Simulation summary

Compound, Symmetry, System, Theory, Remark, Result
TaN, P-6m2, interstitial Mo, PBEsol on r2SCAN geometries, "not checked against measurements; a lower, disordered structure isn't counted", solution energy of Mo relative to bulk Mo 13.39 eV
amorphous sp² network of BN, -, "one Kr atom, at one cell's lowest site, centred 2.76 Å from the nearest atom of the undisturbed glass, closest contact Kr to N 3.01 Å", r2SCAN+rVV10, not checked against measurements; the glass is a bond-switching model, "binding energy of the dissolved species in the host (free gas as zero, negative if bound) 0.28 eV; vibrational zero-point contribution to the solution energy E_sol 0.02 eV"
amorphous SiO2, -, "one H2 molecule, at one cell's lowest site, centred 3.22 Å from the nearest atom of the undisturbed glass, closest contact H to O 2.97 Å", PBE0-D3(BJ) on r2SCAN+rVV10 geometries, not checked against measurements; a learned potential made the glass, "binding energy of the dissolved species in the host (free gas as zero, negative if bound) -0.13 eV"
interstitial Si in amorphous W2N, -, "relaxed from the largest voids, mean over sites", RPBE on r2SCAN geometries, not checked against measurements; a learned potential made the glass; the glass settled further at some sites, solution energy relative to bulk Si 0.36 eV
NiAl, "Pm-3m, cubic", "platinum substitutional on nickel (Pt_Ni), rich limits set by the pure elements or spontaneous vacancies, ignoring other compounds", PBEsol on r2SCAN geometries, not checked against measurements, "solution energy of Pt under Ni-rich conditions, relative to bulk Pt -0.47 eV; solution energy of Pt under Al-rich conditions, relative to bulk Pt -1.59 eV"
OsAl, "Pm-3m, cubic", "boron trapped by the osmium vacancy, B next to 7 Os and 1 Al, one Al atom moved from its own site to a site of Os, including the vacancy's formation, B taken from B2H6 with release of H2, removed Os referred to the pure element", r²SCAN, not checked against measurements, solution energy E_sol excluding zero-point energy 2.03 eV; ZPE-corrected solution energy 1.64 eV
"hydrogenated silicon-rich silicon nitride (SRN, a-SiN:H, H atomic fraction 13%) represented by Si52N56H16", -, "one H2O molecule, at one cell's lowest site, centred 1.98 Å from the nearest atom of the undisturbed glass, closest contact H to H 1.79 Å", rev-vdW-DF2 on r2SCAN+rVV10 geometries, "not checked against measurements; the glass is a bond-switching model; for the intact gas, which may also react with the glass", "binding energy of the dissolved species in the host (free gas as zero, negative if bound) -0.22 eV"
single Al impurity atom in a bond-switched amorphous SiO2 network at ordinary density, -, "charge +1, Fermi level at mid-gap, mean over cells' lowest sites", HSE06 on r2SCAN geometries, not checked against measurements; the glass is a bond-switching model, solution energy relative to a free aluminum atom -2.52 eV
single interstitial Cu atom in a-SiOCN:H with 11% H, -, "charge +2, Fermi level at mid-gap, mean over cells' lowest sites", r2SCAN+rVV10 on r2SCAN geometries, not checked against measurements; the glass is a bond-switching model, solution energy relative to bulk Cu 4.72 eV; solution energy relative to a free copper atom 0.58 eV
Ni3Si, "Pm-3m, cubic", "fluorine trapped by the nickel vacancy, F next to 1 Si and 2 Ni, including the vacancy's formation, F taken from HF with release of H2, removed Ni referred to the pure element", PBEsol on rescaled r2SCAN geometries, not checked against measurements, solution energy E_sol excluding zero-point energy 4.12 eV; solution energy E_sol with r²SCAN ZPE 4.06 eV
Mo3Si, Pm-3n, "F trapped at a vacancy of Si, F next to 5 Mo, including the vacancy's formation, F taken from HF with release of H2, removed Si referred to the pure element", r²SCAN, not checked against measurements, solution energy E_sol excluding zero-point energy 5.34 eV; ZPE-corrected solution energy 5.27 eV
Os, "P6_3/mmc, hexagonal", substitutional ruthenium atom (Ru_Os), optB86b-vdW on r2SCAN geometries, not checked against measurements, solution energy of Ru relative to bulk Ru -0.03 eV